First-principles data

a free-standing (011) film of 8 cation layers cut from monoclinic (P21/c) HfO2, with 1 × (O added as a peroxide) on each face per 37 Å² cell | r2SCAN+rVV10 (remark: not checked against measurements) | surface energy (mean of both faces, relative to the crystal and free O2 at 0 K): 2.00 J m⁻² | energy with respect to the bulk monoclinic (P21/c) phase and isolated O2 at 0 K: 582.7 meV per cation | ΔE per O added as peroxide (from bare film + O2, ΔE < 0 favourable): 0.046 eV | absolute vacuum-level difference between the two surfaces: 0.00 eV | change in ionization potential relative to the bare film (from the bulk VBM, averaged over both surfaces): 1.33 eV
CoSi2(3 1 1) surface [Fm-3m], outer planes as cut: Co/Si/Si/Co at depths of 0.0/0.4/1.2/1.6 Å | r2SCAN+rVV10//rev-vdW-DF2 (remark: not checked against measurements) | surface energy (at mid-range chemical potentials): 2.89 J m⁻²